Task: estimate the VASP (r²SCAN) result for GaAs:Si (N_Si = 8×10¹⁵ cm⁻³, ε = +0.35%) (remark: the next with an even envelope).
Answer: energy separation to the next level 14.2 meV

Task: estimate the DFT code (PBEsol) result for Si: the Si(001) surface with 4 O and 1 H added, structure b4300e.
Answer: relative energy (starting structure = 0) -6.56 eV

Q: What does band alignment (HSE06, as a correction to r²SCAN+rVV10) give for the (2-1-12) surface of LaTiSbO6 (space group P312) (against: Si)?
A: The CBO with respect to Si (HSE06) is 0.70 eV, the VBO relative to Si (HSE06, positive for a VBM below that of Si) is 2.88 eV and the minimum band offset relative to silicon (HSE06) is 0.70 eV.

Task: estimate the r²SCAN+rVV10 result for the (111) surface of ScAu2Ga (space group Fm-3m).
Answer: surface energy 1.36 J/m²